DFT results

[PBE] TiSnSe4, sheet: vacuum work function = 5.93 eV
[LDA] Re2Te3S, sheet (remark: doubtful): vacuum work function = 4.53 eV
[PBEsol] WReSe₄, isolated sheet: vacuum work function = 4.71 eV
[PBE] NiOCl, isolated sheet: vacuum work function = 5.91 eV
[RPBE] ReSTe, isolated sheet (remark: doubtful): vacuum work function = 3.73 eV
[PBE] TiZrTaSe6, sheet, on the lattice of HfZrTaSe6: vacuum work function = 5.09 eV
[PBEsol] CoCl2, sheet: vacuum work function = 5.87 eV
[r²SCAN] ZrMoP2Cl2, sheet (remark: doubtful): vacuum work function = 5.21 eV
[r²SCAN] NbSe₂, isolated sheet: vacuum work function = 5.67 eV
[PBEsol] WSeTe, isolated sheet, same cell size and shape as ZrSeTe (remark: doubtful): vacuum work function = 5.07 eV
[PBE] ReWS2Se2, sheet, on the lattice of NbWS2Se2 (remark: doubtful): vacuum work function = 4.45 eV
[PBEsol] HfVS₄, isolated sheet: vacuum work function = 5.90 eV
[HSE06] C, sheet, +1% uniaxial strain in its plane, at right angles to a shortest lattice vector, other dimensions held (remark: doubtful): vacuum work function = 4.35 eV
[MS2] Nb2WMoS6Se2, sheet, +1.5% biaxial strain in its plane: vacuum work function = 6.05 eV
[PBE] Hf₂VSe₆, isolated sheet, biaxially strained in plane by -0.5%: vacuum work function = 5.47 eV
[PBE] NbCoTe2, sheet, -1% biaxial strain in its plane: vacuum work function = 4.26 eV
[HSE06] Ga₂SeTe₂, isolated sheet (remark: doubtful: this k-mesh is coarse for a metal): vacuum work function = 5.57 eV
[PBEsol] TiSSe, isolated sheet, uniaxial strain of +2.4% in the sheet plane, transverse to the shortest primitive vector: vacuum work function = 5.51 eV
[RPBE] GaSbTe3, sheet: vacuum work function = 4.78 eV
[PBE] ReW₂S₃Se₃, isolated sheet (remark: doubtful): vacuum work function = 4.05 eV
[PBE] NbTeSe, isolated sheet: vacuum work function = 4.61 eV
[HSEsol] WZrS₄, isolated sheet, same cell size and shape as WMoS₄ (remark: doubtful: this k-mesh is coarse for a metal): vacuum work function = 6.31 eV
[PBEsol] ZrSnS₂Se₂, isolated sheet, biaxially strained in plane by -3% (remark: doubtful): vacuum work function = 5.77 eV
[PBEsol] MnPS₃, isolated sheet (remark: not the ground state): vacuum work function = 5.03 eV
[PBE] ZrHfSe₃Te, isolated sheet (remark: doubtful): vacuum work function = 4.91 eV
[PBE] WMoTe₄, isolated sheet: vacuum work function = 4.49 eV
[PBEsol] Mg3CuCl8, sheet, +1.6% biaxial strain in its plane: vacuum work function = 7.13 eV
[RPBE] Nb₅S₈, isolated sheet: vacuum work function = 5.86 eV
[PBE] SbAlSe2Te, sheet: vacuum work function = 5.32 eV
[PBE] FeSe, sheet, +0.8% biaxial strain in its plane (remark: doubtful): vacuum work function = 4.39 eV
[HSEsol] ZrTiSe4, sheet, -1% biaxial strain in its plane (remark: doubtful: the k-mesh, or the interpolation on it, may be too coarse): vacuum work function = 5.38 eV
[PBE] TiSnS₂Se₂, isolated sheet, same cell size and shape as HfSnS₂Se₂: vacuum work function = 6.08 eV